Calculated properties

r2SCAN meta-GGA gives hydrogen interstitial (H_i) in amorphous In-W oxide with In:W = 14:1 (EF at the CBM, referenced to ½H2) (remark: a learned potential made the glass; the activation energy is too high, to judge by measurements on In-Ga-Zn oxides) a σ(E_f,min + Em,LR) over samples, q = +1 of 0.11 eV.